Calculated properties

1. elementary step RuOF4* → RuOF3* + F* on CH3-covered Ru(0001) with 5.9 preadsorbed CH3 per nm², simulation cell of 1.02 nm² in the surface plane: rev-vdW-DF2 (remark: this method missed its lab check on clean surfaces' barriers; the saddle has no imaginary mode on a rigid slab; any barrier to entering the layer is left out) ETS relative to the gas-phase reactant -3.95 eV
2. reaction Rh(cod)(Cp)* → Rh(cyclo[CCHCHCHCH])(cod)* + H* on Rh(111) precovered with 7.6 O per nm², 1.57 nm² cell, cod: 1,5-cyclooctadiene: optB88-vdW//rev-vdW-DF2 (remark: the same calculation in rev-vdW-DF2 missed its lab check on clean surfaces' barriers; the layer has a lower arrangement that the search missed; the layer rearranges into a higher form than its reference, and a lower one may exist; the search may have missed a lower arrangement of the layer; any barrier to entering the layer is left out) ETS relative to the gas-phase reactant -0.95 eV
3. elementary step H2O* → OH* + H* on C6H6-covered Mo(110) with 1.7 preadsorbed C6H6 per nm², simulation cell of 1.75 nm² in the surface plane: RPBE//rev-vdW-DF2 (remark: any barrier to entering the layer is left out) ETS relative to the gas-phase reactant 0.48 eV